Computed values

Task: estimate the rVV10 result for a 2D sheet of SbSeCl [C2/m] (4 monolayers).
Answer: cleavage energy 0.35 J m⁻²

Q: What does DFT-PBEsol give for Ru substituting for Ge in A15 V3Ge [Pm-3n] (1 in 8)?
A: The average DOS within approximately ±0.4 eV of the Fermi level is 1.122 states/eV per atom.

Task: estimate the DFT-PBEsol result for oxygen-site arsenic in pyrite-type SnO$_{2}$ [Pa$\bar{3}$] (1 of 16 replaced).
Answer: substitutional energy 6.18 eV

Q: What does DFT-HSE06 give for the (11$\bar{2}$0) facet of Pt$_{2}$NiSi$_{4}$ (platinum nickel silicide) [R$\bar{3}$m] (film 9.4 angstroms in thickness)?
A: The workfunction is 4.95 eV.

Task: estimate the DFT-HSE06 result for a (110) slab of intermetallic Sr$_{4}$ZnIn (around 8 angstroms thick, outermost indium swapped out for gallium).
Answer: average DOS within approximately ±0.2 eV of the Fermi level 0.740 states/eV per atom

Q: What does HSE03 give for intermetallic CoCu$_{5}$Sn$_{6}$ [R$\bar{3}$]?
A: The average DOS within approximately ±0.4 eV of the Fermi level is 0.355 states/eV per atom.

Q: What does DFT-r2SCAN give for carbon-site tin (site 2 of 2) in 4H-SiC [P6$_{3}$mc] (1 of 36 replaced)?
A: The cell length a is 3.110 Å, the unit-cell edge length c is 10.19 Å, the average bond length at the dopant site (4 nearest neighbors) is 2.282 Å and the relative change in mean atomic volume is 3.268 %.

Q: What does DFT-r2SCAN give for Pt$_{3}$Ge$_{2}$Si$_{2}$ [C2/m]?
A: The volume is 16.6 Å^3/atom.

Q: What does DFT-r2SCAN give for Y$_{2}$Ir$_{6}$B (yttrium iridium boride) [Fm$\bar{3}$m]?
A: The calculated band gap E$_{g}$ is 0.00 eV.

Q: What does DFT-r2SCAN give for intermetallic La$_{2}$Ni$_{2}$Au [Cmmm]?
A: The average DOS within approximately ±0.2 eV of the Fermi level is 0.768 states/eV per atom.

Task: estimate the HSE03 result for nickel-site gold (site 2 of 2) in intermetallic CoNi$_{3}$Al$_{4}$ [Pmmm] (1 of 12 replaced).
Answer: spin polarization near the Fermi level -17.47 % and highest spin moment of any atom 1.513 μB

Q: What does optPBE-vdW give for a 2D sheet of HfTeSe$_{4}$?
A: The conduction band minimum below the vacuum level is 4.77 eV.